First-principles data

With ωB97M-V//ωB97X-D3(BJ), we obtain for the gas-phase dissociation GaMe2(dmae)⁺ → GaMe2⁺ + dmae (dmae: 2-dimethylaminoethoxo) (remark: not checked against measurements) a dissociation energy at 0 K of 2.62 eV.

With ωB97M-V//ωB97X-D3(BJ), we obtain for gas-phase fragmentation of the ZrH3⁻ anion to ZrH2⁻ and atomic hydrogen (remark: not checked against measurements; a ground state's spin is unsure) a dissociation energy at 0 K of 3.14 eV.

With ωB97M-V//ωB97X-D3(BJ), we obtain for the gas-phase dissociation TaCl(OEt)⁻ → Ta(OEt)⁻ + Cl (remark: not checked against measurements; a ground state's spin is unsure) a dissociation energy at 0 K of 5.97 eV.

With ωB97M-V//ωB97X-D3(BJ), we obtain for the dissociation of gas-phase RuO2(OH)2⁺ into RuO(OH)2⁺ and O (remark: not checked against measurements; unsure, as CCSD(T) disagrees) a dissociation energy at 0 K of 2.83 eV.

Calculations on the WH3⁺ (rearranged) + H dissociation channel of gas-phase WH4⁺ with ωB97M-V//ωB97X-D3(BJ) (remark: not checked against measurements; a ground state's spin is unsure) yield a dissociation energy at 0 K of 2.67 eV.

With ωB97M-V//ωB97X-D3(BJ), we obtain for the gas-phase dissociation Rh(Me-amd)(C2H4)⁺ → Rh(C2H4) + Me-amd⁺ (rearranged) (Me-amd: N,N'-dimethylacetamidinato) (remark: not checked against measurements) a dissociation energy at 0 K of 4.75 eV.

Calculations on the gas-phase dissociation SbH2Me⁺ → SbHMe⁺ + H with ωB97M-V//ωB97X-D3(BJ) (remark: not checked against measurements) yield a dissociation energy at 0 K of 2.10 eV.

Calculations on the gas-phase dissociation Si3Cl8⁻ → SiCl3SiClSiCl3 + Cl⁻ (parent molecule: octachlorotrisilane) with ωB97M-V//ωB97X-D3(BJ) (remark: not checked against measurements) yield a dissociation energy at 0 K of 2.53 eV.

Calculations on the gas-phase dissociation FeH2⁺ (rearranged) → FeH⁺ + H with ωB97M-V//ωB97X-D3(BJ) (remark: not checked against measurements) yield a dissociation energy at 0 K of 2.73 eV.

With ωB97M-V//ωB97X-D3(BJ), we obtain for gas-phase fragmentation of the GaF2I⁻ anion to GaF2⁻ and atomic iodine (remark: not checked against measurements) a dissociation energy at 0 K of 1.85 eV.

Calculations on the dissociation of gaseous NbO2(OH)⁻ into NbO2 and OH⁻ with ωB97M-V//ωB97X-D3(BJ) (remark: not checked against measurements) yield a dissociation energy at 0 K of 5.30 eV.

Calculations on the gas-phase dissociation Ru(allyl)Cl(CO)2⁻ → Ru(allyl)Cl(CO)⁻ + CO with ωB97M-V//ωB97X-D3(BJ) (remark: not checked against measurements) yield a dissociation energy at 0 K of 1.33 eV.

With ωB97M-V//ωB97X-D3(BJ), we obtain for the gas-phase dissociation In(SiMe3)Cl2⁻ → In(SiMe3)Cl⁻ + Cl (remark: not checked against measurements) a dissociation energy at 0 K of 3.59 eV.

With ωB97M-V//ωB97X-D3(BJ), we obtain for the reaction Ru(C4H6)(CO)3⁺(g) → Ru(C4H6)(CO)2(g) + CO⁺(g) (ligand: butadiene) (remark: not checked against measurements) a dissociation energy at 0 K of 8.29 eV.

Calculations on the unimolecular decomposition GeH3F⁻ → F⁻ + GeH3 in vacuum with ωB97M-V//ωB97X-D3(BJ) (remark: not checked against measurements; the ion is at best metastable) yield a dissociation energy at 0 K of 1.58 eV.

Calculations on the gas-phase dissociation CHFI2⁺ (rearranged) → CHFI + I⁺ with ωB97M-V//ωB97X-D3(BJ) (remark: not checked against measurements) yield a dissociation energy at 0 K of 3.06 eV.

Calculations on the gas-phase dissociation HfCp2(OMe)⁺ → HfCp(OMe)⁺ + Cp with ωB97M-V//ωB97X-D3(BJ) (remark: not checked against measurements) yield a dissociation energy at 0 K of 4.90 eV.

Calculations on the reaction HCS⁺(g) → CH(g) + S⁺(g) with ωB97M-V//ωB97X-D3(BJ) (remark: not checked against measurements) yield a dissociation energy at 0 K of 8.84 eV.

Calculations on the gas-phase dissociation InMe2(OMe)⁺ → InMe(OMe)⁺ + CH3 with ωB97M-V//ωB97X-D3(BJ) (remark: not checked against measurements) yield a dissociation energy at 0 K of 1.01 eV.

With ωB97M-V//ωB97X-D3(BJ), we obtain for the gas-phase dissociation IrCp(CO)(SMe2)⁻ (in loosely held pieces) → Ir(CO)(SMe2) + Cp⁻ (remark: not checked against measurements; the ion is at best metastable; a dipole-bound anion wouldn't show in this basis) a dissociation energy at 0 K of 1.58 eV.

With ωB97M-V//ωB97X-D3(BJ), we obtain for the dissociation of gas-phase CrCl2⁺ into CrCl⁺ and Cl (remark: not checked against measurements) a dissociation energy at 0 K of 2.19 eV.

With ωB97M-V//ωB97X-D3(BJ), we obtain for the gas-phase dissociation Si(OMe)⁺ → Si + OCH3⁺ (rearranged) (remark: not checked against measurements) a dissociation energy at 0 K of 5.69 eV.

With ωB97M-V//ωB97X-D3(BJ), we obtain for the gas-phase dissociation AlMe2(OPh)⁻ → AlMe2 + OPh⁻ (remark: not checked against measurements) a dissociation energy at 0 K of 2.36 eV.

With ωB97M-V//ωB97X-D3(BJ), we obtain for the reaction GaOCl⁺(g) → GaO(g) + Cl⁺(g) (remark: not checked against measurements) a dissociation energy at 0 K of 6.60 eV.

With ωB97M-V//ωB97X-D3(BJ), we obtain for the unimolecular decomposition Ga(O)H⁻ → O⁻ + GaH in vacuum (remark: not checked against measurements) a dissociation energy at 0 K of 3.43 eV.

Calculations on the gas-phase dissociation TiCl3(OtBu)⁺ → TiCl3⁺ + OtBu with ωB97M-V//ωB97X-D3(BJ) (remark: not checked against measurements; the ion is at best metastable) yield a dissociation energy at 0 K of 3.18 eV.

With ωB97M-V//ωB97X-D3(BJ), we obtain for the gas-phase dissociation CF3COMe⁻ → CF3 + CH3CO⁻ (parent molecule: 1,1,1-trifluoroacetone) (remark: not checked against measurements) a dissociation energy at 0 K of 3.42 eV.

Calculations on the gas-phase dissociation Zn(allyl)Cl⁻ → Zn(allyl) + Cl⁻ with ωB97M-V//ωB97X-D3(BJ) (remark: not checked against measurements) yield a dissociation energy at 0 K of 1.46 eV.

Calculations on the gas-phase dissociation InMe2Et⁻ → InMeEt⁻ + CH3 with ωB97M-V//ωB97X-D3(BJ) (remark: not checked against measurements) yield a dissociation energy at 0 K of 1.71 eV.

Calculations on the gas-phase dissociation Ti(O)H⁺ → TiO⁺ + H with ωB97M-V//ωB97X-D3(BJ) (remark: not checked against measurements) yield a dissociation energy at 0 K of 1.68 eV.

With ωB97M-V//ωB97X-D3(BJ), we obtain for gas-phase fragmentation of the AlFCl2⁻ anion to AlFCl⁻ and atomic chlorine (remark: not checked against measurements) a dissociation energy at 0 K of 3.86 eV.

Calculations on the gas-phase dissociation CH3CF2⁻ → CH2=CF2 + H⁻ (parent molecule: 1,1-difluoroethyl radical) with ωB97M-V//ωB97X-D3(BJ) (remark: not checked against measurements) yield a dissociation energy at 0 K of 1.65 eV.